compound, system, theory, height of Sn above the clean surface's top atoms [Å], displacement of Sn from the lattice site [Å], distance from Sn to the nearest Ti [Å], distance from Sn to the nearest Si [Å], Bader charge of Sn [e], largest displacement of a host atom [Å]
substitutional Sn on the Si site 4.6 Å below the Si/Ti-terminated C54-TiSi2(131) surface, lattice constants ordered a < b < c, rev-vdW-DF2, -4.53, 0.05, 2.64, 2.68, -0.27, 0.20